DFT results

Formula, System, Method, Remark, ¹⁷O A-tensor eigenvalue of smallest magnitude [MHz], ¹⁷O A-tensor eigenvalue of intermediate magnitude [MHz], Oxygen-17 hyperfine interaction tensor eigenvalue farthest from zero [MHz], Core-polarization contribution to the ¹⁷O isotropic hyperfine coupling constant [MHz]
rock salt MgO, "complex formed by a Mg vacancy defect and a F-on-O substitution (Vac_Mg–F_O), charge +1, spin 1, about Cs symmetry, nucleus: O with 5 Mg at 2.04 to 2.08 Å, 3.04 Å from the atom with the most spin, mean of 2 alike", HSE06, "HSE06, which gave the structure, may spread the hole too far", 1.20, 3.19, -23.5, 7.94